Task: estimate the DFT-PBEsol result for Nb<sub>2</sub>SrCa<sub>3</sub>O<sub>9</sub> (P-3m1, #164).
Answer: calculated VBM–CBM gap 3.04 eV

Q: What does DFT (r2SCAN) give for rubidium tellurate (I4/mmm, #139)?
A: The direction-averaged hole mass m<sub>h</sub> (harmonic mean) is 2.377 mₑ.

Q: What does DFT (r2SCAN) give for Pd<sub>2</sub>LaB<sub>2</sub>C (I4/mmm, #139)?
A: The c-axis resistivity scaling figure of merit (ρ<sub>0λ</sub>) is 18.95 10⁻¹⁶ Ω m².

Q: What does AM05 give for ordered Zn<sub>0.75</sub>Hg<sub>0.25</sub>Te (R3m, #160) (remark: doubtful: it includes the strain energy of another functional's geometry)?
A: The E<sub>f</sub> is -0.34 eV/atom.

Task: estimate the rVV10 result for ordered Sn<sub>0.5</sub>Ge<sub>0.5</sub>O (P4/nmm, #129).
Answer: minimum optical phonon frequency ω<sub>min</sub> at the Γ point (imaginary modes negative) -46.85 cm-1

Q: What does hybrid DFT (HSE06) give for Pb<sub>3</sub>HgSe<sub>4</sub> (P-43m, #215)?
A: The average volume per atom is 37.4 Å^3/atom.

Task: estimate the SevenNet-l3i5 (machine-learned potential) result for indium sesquioxide (P6<sub>3</sub>/mmc, #194).
Answer: minimum optical phonon frequency ω<sub>min</sub> at the Γ point (imaginary modes negative) 64.45 cm-1

Task: estimate the DFT-PBEsol result for Zn2TiO4 (Imma).
Answer: calculated minimum direct band gap 1.709 eV
In experiments on Zn2TiO4 (cubic inverse spinel, Fd-3m), the optical gap is 3.44 eV (direct Tauc plot, phase assigned within multiphase powder, diffuse reflectance Tauc plot).

Q: What does PET-OMAD-S (machine-learned potential) give for Sc<sub>4</sub>PSe<sub>3</sub> (Pm-3m, #221)?
A: The average volume per atom is 19.2 Å^3/atom.

Q: What does DFT-PBEsol give for KHgF (P4/nmm) (remark: doubtful)?
A: The direction-averaged hole mass m<sub>h</sub> (harmonic mean) is 0.318 mₑ.

Q: What does DFT (r2SCAN) give for Y2ScInN4 (P4/mmm) (-1.5% biaxial strain in the (001) plane, other dimensions held)?
A: The energy relative to the unstrained structure is 9.008 meV/atom and the mean in-plane stress (negative in compression) is -7.088 GPa.

Task: estimate the HSE12s result for Pt<sub>2</sub>TiMgSr (I-4m2, #119).
Answer: average volume per atom 21.1 Å^3/atom

Task: estimate the DFT (r2SCAN) result for Ca<sub>2</sub>AsP<sub>3</sub>N<sub>8</sub> (P1, #1).
Answer: highest Γ-point phonon frequency of the simulation cell 1206 cm-1 and energy of mixing ΔE<sub>mix</sub> (reference states: CaP<sub>2</sub>N<sub>4</sub> and CaAs<sub>2</sub>N<sub>4</sub>, both in space group Cc) 9.609 meV/atom

Task: estimate the DFT-PBEsol result for ordered Sn<sub>0.2</sub>Ge<sub>0.4</sub>Si<sub>0.4</sub> (Cm, #8).
Answer: minimum optical phonon frequency ω<sub>min</sub> at the Γ point (imaginary modes negative) 48.47 cm-1

Task: estimate the hybrid DFT (HSE06) result for GaInCd<sub>3</sub>MgCa<sub>6</sub> (I4mm, #107).
Answer: DOS near E<sub>F</sub> (about ±0.4 eV) 0.508 states/eV per atom and energy of mixing ΔE<sub>mix</sub> (reference states: Ca<sub>6</sub>MgCd<sub>3</sub>Ga<sub>2</sub> and Ca<sub>6</sub>MgCd<sub>3</sub>In<sub>2</sub>, both in space group I4mm) 4.582 meV/atom

Task: estimate the DFT (r2SCAN) result for Al<sub>3</sub>Ge (Pm-3m, #221).
Answer: E<sub>f</sub> 0.17 eV/atom